Computed values

Al10Cu2Pt3Ag (Amm2, orthorhombic) by MACE-MPA-0 (machine-learned potential) → transverse speed of sound in a polycrystal 1.738 km/s, elastic Debye temperature 237.2 K